Q: What does r2SCAN shifted to the HSE06 gap give for AgCuHfSe3 in Cmcm?
A: The computed absorption threshold measured from the band-gap energy is 0.08 eV, the direct optical absorption onset E_onset at 10 μm⁻¹ is 2.21 eV, the α_dir(589 nm) is 7.4 per μm and the ideal solar cell efficiency η (thickness L = 0.5 μm, direct absorption) is 29.4 %.

Q: What does r2SCAN shifted to the HSE06 gap give for CaEu2B10O19 in C2?
A: The computed absorption threshold measured from the band-gap energy is 0.00 eV, the direct optical absorption onset E_onset at 10 μm⁻¹ is 2.53 eV, the α_dir(589 nm) is 0.00 per μm and the ideal solar cell efficiency η (thickness L = 0.5 μm, direct absorption) is 12.6 %.